Computed values

## RuIr$_{2}$Si$_{2}$ (P$\bar{3}$m1)
DFT (r2SCAN) results
volume: 14.0 Å³ per atom

## Mg-doped GaP (10^18.3 cm⁻³) grown at 900 °C with an anion share of 0.6
HSE (33% exact exchange) defect energies in mass action results
log10 of the p-type carrier density in 1/cm³: 18.19

## Tl$_{2}$SrXeS$_{2}$ (R$\bar{3}$m), start: r²SCAN
GW (G0W0 from r²SCAN) results
calculated bandgap energy: 3.52 eV

## LaFeSi(0 0 1) surface (P4/nmm), spin-paired calculation
DFT (PBE) results
surface formation energy: 0.37 J/m²

## Nb-doped WS$_{2}$ (10^20.56 cm⁻³) grown at 650 °C with an anion share of 0.3
VASP (PBEsol with hybrid band edges) results
remark: an upper limit
log10 of the compensating charge density in e/cm³: 12

## CdSnO3 (Pnma), interstitial H
r²SCAN, against HSE06's band edges results
acceptor transition level relative to the valence band maximum: 2.57 eV

## Cu$_{3}$VSe$_{4}$ (P$\bar{4}$3m), neutral vacancy on the selenium sublattice, Se-rich limit
DFT (r2SCAN) results
defect formation energy: 3.55 eV

## natrite (Na$_{2}$CO$_{3}$)
DFT (r2SCAN) results
density: 2.61 g/cc
decomposition energy (negative if stable): -234 meV/atom
cohesive energy: 4.92 eV atom⁻¹
observed: density 2.5 g/cm³ (powder, 298 K, approximate value), cohesive energy 2809.5 kJ/mol (enthalpy of atomisation at 298 K)

## AuNbS$_{2}$(0001) surface (P$\bar{6}$m2)
DFT (PBE) results
surface formation energy: 0.83 J/m²

## crystal of CuGaSe$_{2}$ with beryllium doping of 10^20.2 per cm³, thermally annealed at 600 °C following 950 °C growth at anion share 1 and copper share 1 under hydrogen at 10^0 bar
HSE (33% exact exchange) defect energies in mass action results
log10 of the p-type carrier density in 1/cm³: 20.08
supersaturation Δμ: -0.0918 eV

## LiTm2AsS2 (P-3m1)
hybrid DFT (HSE06) results
remark: 4f levels left out
calculated bandgap energy: 1.06 eV

## YSc$_{4}$CO$_{4}$ (I4/m)
DFT (r2SCAN) results
volume: 12.0 Å³ per atom

## ZnSeO3 (Pnma)
hybrid DFT (HSE06) results
calculated minimum direct energy gap: 5.39 eV

## RaSrO$_{2}$ (P4/nmm)
DFT (r2SCAN) results
calculated bandgap energy: 2.65 eV

## SrPtGe$_{3}$(1 0 0) surface (I4mm)
r²SCAN+rVV10 results
work function: 3.98 eV

## Na$_{2}$PdCl$_{6}$ (P$\bar{3}$1m)
vdW-DF-cx results
net spin moment: 0.00 μ_B/atom

## NdNiCuSi$_{2}$(1 0 3) surface (I$\bar{4}$m2)
RPBE results
RPBE adsorption energy of H: -0.31 eV
RPBE adsorption energy of N: -0.45 eV
ΔE_H* − ΔE_N* (RPBE): 0.15 eV

## NdMgNiSb2 (Pmm2)
DFT (r2SCAN) results
density: 6.37 g/cc
decomposition energy (negative if stable): 128 meV/atom
total DOS at the Fermi energy: 0.36 per eV per atom

## CFI polymorph of SiO$_{2}$ under 4 bar at 455 K, pure-component SF$_{6}$
Our DFT code (PBE-D4) results
isosteric heat of adsorption: 40.6 kJ mol⁻¹
migration barrier through the crystal: 0.964 RT

## BOF (P2$_{1}$/c)
r²SCAN+D4 results
net spin moment: 0.00 μ_B/atom

## HfOSe (P4/nmm)
hybrid DFT (HSE06) results
calculated minimum direct energy gap: 1.68 eV

## TmTa$_{3}$S$_{6}$ (R32)
DFT (r2SCAN) results
density: 7.67 g/cc
decomposition energy (negative if stable): -35 meV/atom

## Ca$_{5}$Pd$_{2}$Ge (Fmmm)
DFT (r2SCAN) results
volume: 26.8 Å³ per atom

## Cu2ZrSi (Fm-3m)
DFT (PBE) results
net spin moment: 0.00 μ_B/atom